CaMgP2O7 in P-1, at 600 K by r2SCAN => frequency below which heat is carried (50%) 85 cm-1, frequency below which heat is carried (90%) 568 cm-1
CaAg<sub>2</sub>P<sub>4</sub>O<sub>12</sub> in P4/nbm, No. 125, temp. 600 K by r2SCAN => frequency below which heat is carried (50%) 100 cm-1, frequency below which heat is carried (90%) 581 cm-1
α-CoI2 in P-3m1, at 300 K by r²SCAN+U+rVV10 => frequency below which heat is carried (50%) 45 cm-1, frequency below which heat is carried (90%) 83 cm-1
KPrSiSe4 in P21, at 600 K by r²SCAN+rVV10 => frequency below which heat is carried (50%) 26 cm-1, frequency below which heat is carried (90%) 133 cm-1
sodalite-type Li<sub>4</sub>Be<sub>3</sub>(PO<sub>4</sub>)<sub>3</sub>Cl, temp. 300 K by r2SCAN => frequency below which heat is carried (50%) 61 cm-1, frequency below which heat is carried (90%) 165 cm-1
WMoSe3S in P-6m2, at 600 K by r²SCAN+rVV10 => frequency below which heat is carried (50%) 75 cm-1, frequency below which heat is carried (90%) 129 cm-1
La<sub>3</sub>MnGaS<sub>7</sub> (lanthanum manganese gallium sulfide) in P6<sub>3</sub>, No. 173, temp. 600 K by r2SCAN => frequency below which heat is carried (50%) 35 cm-1, frequency below which heat is carried (90%) 79 cm-1
Mg2C3 in C2/m, at 600 K by r2SCAN => frequency below which heat is carried (50%) 138 cm-1, frequency below which heat is carried (90%) 318 cm-1
beta-LaSc<sub>3</sub>(BO<sub>3</sub>)<sub>4</sub>, temp. 600 K by r2SCAN => frequency below which heat is carried (50%) 114 cm-1, frequency below which heat is carried (90%) 415 cm-1
MgFeSiO<sub>4</sub> olivine, temp. 300 K by r²SCAN+U => frequency below which heat is carried (50%) 88 cm-1, frequency below which heat is carried (90%) 222 cm-1
Ba2Bi2O7 in Imma, at 600 K by r2SCAN => frequency below which heat is carried (50%) 40 cm-1, frequency below which heat is carried (90%) 210 cm-1
Mg2SnSiAs4 in I-4, at 600 K by r²SCAN+rVV10 => frequency below which heat is carried (50%) 38 cm-1, frequency below which heat is carried (90%) 98 cm-1